Calculated properties

According to optB88-vdW//rev-vdW-DF2, Ir(acac)(CO)2_ad → Ir(CH3C(O)CC(CH3)O)(CO)2_ad + H_ad on iridium (111) bearing 5.6 preadsorbed NH per nm² (1.61 nm² cell, acac: acetylacetonate) (remark: the same calculation in rev-vdW-DF2 missed its lab check on clean surfaces' barriers; the layer has a lower arrangement that the search missed; the barrier may be far too high, as the path may not begin at the reactant's lowest pose; the layer rearranges into a higher form than its reference, and a lower one may exist; the search may have missed a lower arrangement of the layer) has a barrier height from the adsorbed reactant to the transition state of 1.48 eV and a transition-state energy referenced to the vapour-phase reactant of -0.98 eV. According to r2SCAN+rVV10//rev-vdW-DF2, CH3CH2OH* → CH2CH2OH* + H* on EtCp-precovered Mo(110) (2.3 EtCp/nm²) (slab area 1.75 × 10⁻¹⁴ cm² per cell) (remark: the same calculation in rev-vdW-DF2 missed its lab check on clean surfaces' barriers) has a barrier height from the adsorbed reactant to the transition state of 0.72 eV, a reverse reaction barrier with respect to separately adsorbed products of 1.17 eV and a transition-state energy referenced to the vapour-phase reactant of 0.16 eV. According to rev-vdW-DF2, CH3OH* → CH3O* + H* on Ru(10-15) at a DMBD precoverage of 1.2 nm⁻² (1.69 nm² cell, dmbd: 2,3-dimethylbutadiene) (remark: this method missed its lab check on clean surfaces' barriers) has a barrier height from the adsorbed reactant to the transition state of 0.42 eV and a reverse reaction barrier with respect to separately adsorbed products of 1.38 eV. At the r2SCAN+rVV10//rev-vdW-DF2 level, the reaction Rh(Me-amd)(CO)2* → Rh(Me-amd)(CO)* + CO* on Rh(111) precovered with 10.2 Si per nm² (1.57 nm² cell, Me-amd: N,N'-dimethylacetamidinate) (remark: the same calculation in rev-vdW-DF2 missed its lab check on clean surfaces' barriers; the surface itself rearranges; the barrier may be too high, as the path starts above the reactants' lowest state; the slab's lower magnetic state isn't used) shows a barrier height from the adsorbed reactant to the transition state of 0.94 eV.